DFT results

Task: estimate the MACE-MPA-0 (machine-learned potential) result for the (112̄0) face of Ga₅P₂As₂Sb (R3m, #160) (slab thickness = 6.1 Å).
Answer: specific surface energy 0.54 J m⁻²

Q: What does PBE+rVV10L give for a sheet of β-PbO (Pbcm) (1 layer)?
A: The ionization energy is 4.78 eV.